| Crystal | Case | Method | Remark | Transition-state energy (relative to the separated reactants) [eV] | Activation barrier (from the adsorbed state) [eV] |
|---|---|---|---|---|---|
| amorphous SiO₂ with 4.1 OH/nm² | reaction O-[C4H12NSi]* + Ru(EtCp)(NC4H4) → O-Ru(NC4H4)* + [C4H12NSi]EtCp (Ru(EtCp)(NC4H4) = (ethylcyclopentadienyl)(pyrrolyl)ruthenium) at a full inhibitor layer of bis(dimethylamino)dimethylsilane (bound by SiMe2(NMe2)2 + H* → SiC4H12N* + C2H7N; 2.1 per nm²), less one molecule per cell,, surface cell area 1.45 nm² | r2SCAN+rVV10 | not checked against measurements; from a constrained structure, not a true saddle; one patch of a glass that a learned potential made; the reference layer relaxed to a lower form; the slab has a lower form | 3.88 | 4.90 |